Calculated properties

Compound  Space group  System  Method  E_vac − E_CBM [eV]  measured
open-framework Si (Si24)  Cmcm  (001) surface, ending in Si over Si and Si, from the bulk band edges  r2SCAN meta-GGA  4.1  Si (Fd-3m): electron affinity 4.05 eV (bulk)
příbramite (CuSbSe2)  -  (100) surface, 2 Se termination above Sb, from the bulk band edges  r²SCAN+rVV10  4.4  CuSbSe2 (Pnma): electron affinity 3.84 eV (hydrazine solution-processed film, from valence band edge plus gap)
skutterudite IrAs3  -  (110) surface, 2 As termination above Ir2As2, from the bulk band edges  r2SCAN meta-GGA  4.2  -
Ba5 F1 Sb3  I4/mcm  (001) surface, a half-occupied layer of SbF termination above 2 Ba, from the bulk band edges  r²SCAN+rVV10  2.8  -
Cr2 O16 P5  P2/c  (001) surface, O termination above O and P, from the bulk band edges  r2SCAN meta-GGA  8.2  -
O3 Se1 Sr1  P21/m  (010) surface, O termination above SrSeO, from the bulk band edges  HSE06 hybrid DFT  2.1  -
As4 Ca3 Ge2  P21/c  (010) surface, Ca2As2 termination above Ge, from the bulk band edges  HSE06 hybrid DFT  3.3  -
Ba1 O6 Sr1 Ti2  P4/mmm  (101) surface, a half-occupied layer of BaO termination above TiO2, from the bulk band edges  HSE06 hybrid DFT  3.1  -
Cd3 Se4 Te1 Zn2  Imm2  (010) surface, CdSe termination above Zn, from the bulk band edges  HSE06 hybrid DFT  4.3  -
Ba2 O16 Zr7  R-3  (10-11) surface, Zr termination above O, from the bulk band edges  HSE06 hybrid DFT  0.2  -
In2 O3  Pbca  (010) surface, O termination above O and O, from the bulk band edges  r2SCAN meta-GGA  5.6  In2 O3 (Ia-3): electron affinity 4.45 eV
Ag2 O8 P2 V1  P21/c  (011) surface, Ag (out of Ag2O) termination above a half-occupied layer of O, a half-occupied layer of O, AgO (out of Ag2O) and O, from the bulk band edges  HSE06 hybrid DFT  3.5  -
wolframite-type MgWO4  -  (010) surface, 2 O termination above Mg, from the bulk band edges  HSE06 hybrid DFT  3.2  -
scheelite-type GdVO4  -  (101) surface, Gd termination above O, from the bulk band edges  HSE06 hybrid DFT  2.3  -
WTeO6  R-3  (10-11) surface, ending in half a plane of Te over O, from the bulk band edges  r2SCAN meta-GGA  4.8  -
La3 O6 Rh1  R-3  (14-50) surface, LaO2 termination above LaRhO2, from the bulk band edges  r2SCAN meta-GGA  1.9  -